crystal; case; functional; remark; result
otherwise hydrogen-covered silicon (110) surface; "reaction SiH3* → SiH* + H2(g) (elimination from an adsorbed fragment; the group's H leaves with one of its own H atoms) at two bonded surface atoms (Si-SiH3 and Si-H), A = 1.25 nm² per surface cell"; HSE06-D3(BJ)//r2SCAN+rVV10; "not checked against measurements; the saddle covers only part of the step"; "barrier height 2.11 eV; E_a,overall incl. desorption (largest energy increase from any state to a later one) 2.15 eV"
α-cristobalite SiO2(101) with 4.9 single silanols per nm²; reaction O-H* + ZrCl4 → O-ZrCl3* + HCl (first ligand exchange), 1.63 nm² cell; r2SCAN+rVV10; "this method missed its lab check on barriers; a lower path may exist; the saddle may be that of another motion"; "activation barrier from the adsorbed state 0.67 eV; ΔE_TS with reactants at infinite separation as reference -0.51 eV; barrier for the back reaction out of an intermediate 0.29 eV; E_a,overall incl. desorption (largest energy increase from any state to a later one) 0.75 eV"